Computed values

We ran DFT-r2SCAN on Ta₅Re₃Ni₄ (P4/mmm, no. 123) and found that its net magnetic moment μ is 0.00 μB/atom.
When NaBa2CuO3 (P4/mmm) is calculated with DFT-PBE, the net magnetic moment μ is 0.00 μB/atom.
When Li₂CrH₄ (Imma, no. 74) is calculated with DFT-r2SCAN, the net magnetic moment μ is 0.47 μB/atom.
We ran DFT-r2SCAN on Ni2Bi2Sb (P63/mmc) and found that its net magnetic moment μ is 0.00 μB/atom.
We ran r2SCAN+U on Cs₃CoFeO₅ (C222₁, no. 20) and found that its net magnetic moment μ is 0.00 μB/atom.
We ran DFT-r2SCAN on HfZr₂Ir₃Sb₃ (Imm2, no. 44) and found that its net magnetic moment μ is 0.00 μB/atom.
When Ni2F5 (Cmmm) is calculated with r2SCAN+U, the net magnetic moment μ is 0.00 μB/atom.
We ran DFT-PBE on Ti₃Ta₄Ru₇ (R3̄m, no. 166) and found that its net magnetic moment μ is 0.00 μB/atom.